DFT results

formula; space group; case; experiment; method; remark; electron affinity [eV]
wurtzite CuCl; P63mc; (10-10) surface, 13.2 Å film; -; PBE; -; 4.3
ordered Mg0.75Zn0.25O; R-3m, No. 166; (11-20) facet, d_slab = 4.5 Å; -; HSEsol; -; 3.1
chalcopyrite AlAgS2; I-42d, No. 122; (110) facet, d_slab = 8.0 Å; -; PBEsol; -; 4.0
ordered In0.5Ga0.5S0.5Se0.5; R3m, No. 160; 2D sheet, 3 monolayers; -; PBE+D3; doubtful; 4.1
HP3-SiS2; -; (110) facet, d_slab = 13.3 Å; -; MS2; -; 4.2
chalcopyrite-type SnZnSb2; -; (110) facet, d_slab = 8.9 Å; -; optB88-vdW; -; 4.5
4H-SiC; P63mc; (10-10) surface, 8.0 Å film, hydrogen-capped; -; HSE06@PBE; -; 1.9
ordered AlP0.2As0.8; I-4m2, No. 119; (100) facet, d_slab = 6.0 Å; -; PBEsol; -; 5.2
alpha-Ga2O3; R-3c; (0001) surface, 9.0 Å film; Ga2O3 (C2/m): electron affinity = 4 eV (approximate); HSE06@PBE; -; 3.6
Li2NbBiO6; R-3; (11-20) surface, 5.2 Å film; -; HSE06@PBE; -; 5.3
ordered Ga0.4Al0.6P0.8As0.2; Cm, No. 8; (010) facet, d_slab = 3.9 Å; -; revPBE; -; 3.5
SrBaH4; P4/mmm; (101) surface, 10.6 Å film; -; PBEsol; -; 2.8